{"formula": "Ti(CH3)Cl3 adsorbed on Al-terminated γ-TiAl(110) precovered with 8.8 H per nm²", "case": "1.37 nm² cell", "xc": "rev-vdW-DF2", "shortest interfacial Ti–Al bond, adsorbate Ti to surface Al [Å]": 2.70, "shortest Ti(adsorbate)–Ti(surface) bond length [Å]": 2.78, "shortest interfacial C–Al bond, adsorbate C to surface Al [Å]": 2.14, "shortest interfacial Cl–Al bond, adsorbate Cl to surface Al [Å]": 2.32, "adsorbate Ti–C bond length [Å]": 2.32, "longest carbon-hydrogen bond length in the adsorbate [Å]": 1.11}